Computed values

Within PBE+D3(BJ), an atomically thin sheet of TaSSe (P6₃mc) (2 layers) is found to have an electronic DOS in a window of about ±0.2 eV centered on the Fermi energy of 0.794 states/eV per atom.

Cd₄S₃Te (R3̄m) was studied in AM05, where its electronic DOS in a window of about ±0.2 eV centered on the Fermi energy equals 0.153 states/eV per atom.

A film, in (001) orientation, of palladium monogermanide (about 10 Å thick, with Si for the outermost Ge) was studied in PBE (remark: doubtful), where its electronic DOS in a window of about ±0.2 eV centered on the Fermi energy equals 0.559 states/eV per atom.

Within PBEsol, Nb₂CN (101̄0) (R3̄m) (4.5 Å film) is found to have an electronic DOS in a window of about ±0.2 eV centered on the Fermi energy of 0.645 states/eV per atom.